Formula  Space group  Method  Calculated band gap [eV]
Sr3OI3Cl  #2  G0W0 with spin-orbit coupling  5.47